DFT results

RPBE predicts that the (100) surface plane of FeCoAlB (F-43m, no. 216) (slab: large) has an adsorption energy of COOH by RPBE of -1.59 eV, an adsorption energy of HCOO by RPBE of -1.91 eV and an adsorption energy of COOH less that of HCOO by RPBE of 0.32 eV.
RPBE gives the (001) surface plane of LiMgFe₄As₄ (P4mm, no. 99) (slab: large) an adsorption energy of COOH by RPBE of 0.33 eV, an adsorption energy of HCOO by RPBE of 0.25 eV and an adsorption energy of COOH less that of HCOO by RPBE of 0.08 eV.
RPBE predicts that the (011) surface of Co3Ni2Ga4Ge2 (Immm) (slab: large) has an adsorption energy of COOH by RPBE of -0.36 eV, an adsorption energy of HCOO by RPBE of -0.72 eV and an adsorption energy of COOH less that of HCOO by RPBE of 0.36 eV.
RPBE predicts that the (110) surface plane of ReCoAlSi (F-43m, no. 216) (slab: large) has an adsorption energy of COOH by RPBE of -1.32 eV, an adsorption energy of HCOO by RPBE of -1.73 eV and an adsorption energy of COOH less that of HCOO by RPBE of 0.41 eV.
RPBE predicts that the (100) surface plane of Pd₆TlBi₁₁ (Cm, no. 8) has an adsorption energy of COOH by RPBE of 0.26 eV, an adsorption energy of HCOO by RPBE of -0.56 eV and an adsorption energy of COOH less that of HCOO by RPBE of 0.82 eV.
RPBE gives the (111) surface of Ni20Zn3B6 (Fm-3m) an adsorption energy of COOH by RPBE of -0.83 eV, an adsorption energy of HCOO by RPBE of -1.27 eV and an adsorption energy of COOH less that of HCOO by RPBE of 0.45 eV.
RPBE predicts that the (0001) surface plane of CuAu₈As (P-31m, no. 162) (remark: relaxed again to a volume 9% larger than its try's) has an adsorption energy of COOH by RPBE of 0.12 eV, an adsorption energy of HCOO by RPBE of 0.15 eV and an adsorption energy of COOH less that of HCOO by RPBE of -0.04 eV.
RPBE predicts that the (114) surface plane of Ni₁₂ZnSb₃ (P4/mmm, no. 123) has an adsorption energy of COOH by RPBE of -0.66 eV, an adsorption energy of HCOO by RPBE of -0.94 eV and an adsorption energy of COOH less that of HCOO by RPBE of 0.28 eV.
RPBE predicts that the (010) surface plane of Ni₃₄Zn₁₂N₁₁ (Cmmm, no. 65) has an adsorption energy of COOH by RPBE of -0.59 eV, an adsorption energy of HCOO by RPBE of -1.05 eV and an adsorption energy of COOH less that of HCOO by RPBE of 0.47 eV.
RPBE predicts that the (010) surface plane of Ni₆GaTe₂ (Cmmm, no. 65) has an adsorption energy of COOH by RPBE of -0.17 eV, an adsorption energy of HCOO by RPBE of -0.43 eV and an adsorption energy of COOH less that of HCOO by RPBE of 0.27 eV.
RPBE gives the (001) surface of Fe12GeSi8Te3 (P4mm) an adsorption energy of COOH by RPBE of -0.22 eV, an adsorption energy of HCOO by RPBE of -0.61 eV and an adsorption energy of COOH less that of HCOO by RPBE of 0.39 eV.
RPBE gives the (001) surface plane of ReAu₂AlSi (P4/nmm, no. 129) (slab: large) an adsorption energy of COOH by RPBE of -0.08 eV, an adsorption energy of HCOO by RPBE of -0.34 eV and an adsorption energy of COOH less that of HCOO by RPBE of 0.26 eV.
RPBE predicts that the (112) surface plane of CuSbAs₂ (I-42d, no. 122) (remark: relaxed again to a volume 8% larger than its try's) has an adsorption energy of COOH by RPBE of -0.41 eV, an adsorption energy of HCOO by RPBE of -0.44 eV and an adsorption energy of COOH less that of HCOO by RPBE of 0.03 eV.
RPBE gives the (001) surface of Mn4FeGeB2 (I4/mcm) (slab: large) an adsorption energy of COOH by RPBE of -0.63 eV, an adsorption energy of HCOO by RPBE of -1.02 eV and an adsorption energy of COOH less that of HCOO by RPBE of 0.39 eV.